With HSE06, we obtain for KInCl₂ (R3̄m) a formation energy of -1.3 eV/atom. With PBEsol, we obtain for α-silicon nitride (shear strain of +2.25% between the [0001] and [112̄0] directions) an energy relative to the unstrained cell of 2.045 meV/atom and a shear stress of 2.772 GPa. With PBEsol, we obtain for Co₂Zn₂Ge (P3̄m1) (-1.6% axial strain in the [112̄0] direction) a lowest optical phonon at the zone centre (negative if imaginary) of 119.1 cm⁻¹. With MACE-MPA-0 (machine-learned potential), we obtain for Sc₂ZnSnO₆ (R3) (-1% axial strain in the [0001] direction) a volume of 12 Å³/atom. With PBEsol, we obtain for ZrPdGa (P-6m2) (on the lattice of NbPdGa) a resistivity at 300 K of 21 μΩ cm. Calculations on Mg3ZrAu4 (Im-3m) with PET-OMat-S (machine-learned potential) yield a longitudinal speed of sound in a polycrystal of 3.364 km/s, a transverse speed of sound in a polycrystal of 1.540 km/s and an elastic Debye temperature of 194.2 K. With MS0, we obtain for MnIr7 (Fm-3m) (remark: not the ground state) a volume of 14 Å³/atom. Calculations on SrLa₂AlC (P4/mmm) with OFR2 yield a volume of 28 Å³/atom. Calculations on MgCdS2 (R3m) (-0.5% uniaxial strain along [0001]) with PBEsol (remark: without LO-TO splitting) yield a highest zone-center phonon of 337 cm-1. With r2SCAN, we obtain for magnesium zirconate (MgZrO₃) (R3̄c) (remark: without LO-TO splitting) a highest zone-center phonon of 750 cm-1. Calculations on Ti₃Pt₃Ge₂C (I4̄m2) with PET-OMAD-S (machine-learned potential) (remark: without LO-TO splitting) yield a highest zone-center phonon of 327 cm-1. Calculations on La2Ni2AlSi (P4mm) with PET-OMat-S (machine-learned potential) yield a shear modulus (Hill average) of 21.13 GPa, a Young's modulus (Hill average) of 56.29 GPa, an elastic constant C11 of 113.1 GPa, an elastic constant C12 of 24.47 GPa, an elastic constant C13 of 41.23 GPa and an elastic constant C33 of 69.51 GPa.